r2SCAN meta-GGA gives tin-site bismuth (Bi_Sn) in SnSiO₄ in C222₁, No. 20 (1 of 4 replaced) a net spin magnetization integrated over the cell of 1 μ_B and a highest spin moment of any atom of 0.253 μ_B.

r2SCAN meta-GGA gives Ge substituting for In (site 3 of 3) in In3AlO6 in R3 (16.7% Ge) (remark: doubtful) a net spin magnetization integrated over the cell of 0.093 μ_B and a highest spin moment of any atom of 0.040 μ_B.